DFT results

r2SCAN meta-GGA gives the (010) surface of Y2ScAu (Imm2) (10.2 Å film) a work function of 3.33 eV.
r²SCAN+rVV10 predicts that a (10-10) slab of hexagonal CaZnIn (P-62m) (6.3 Å thin film) (remark: doubtful) has a N(E) within ~0.2 eV of EF of 0.793 states/eV per atom.